{"formula": "(11-20) Zn2AgSc4Mg surface", "sg": "#166", "case": "4.8 Å slab", "xc": "LDA", "remark": "doubtful: it includes the strain energy of another functional's geometry", "surface energy γ [J m⁻²]": 1.54}
{"formula": "Zn3Cd2MgTe6", "sg": "#25", "case": "Te-site Se (site 3 of 6), on 1 of 12 sublattice sites", "xc": "HSE06", "theoretical maximum gap around the Fermi energy [eV]": 1.938, "theoretical HOMO-LUMO gap [eV]": 1.938}
{"formula": "Sr4PdZn3", "sg": "Pmm2", "case": "neutral Zn interstitial, 32-atom cell", "xc": "r²SCAN", "DOS within ~0.4 eV of E_F [states/eV per atom]": 0.626}
{"formula": "AuNi8La3", "sg": "#8", "xc": "optB88-vdW", "DOS within ~0.4 eV of E_F [states/eV per atom]": 0.686}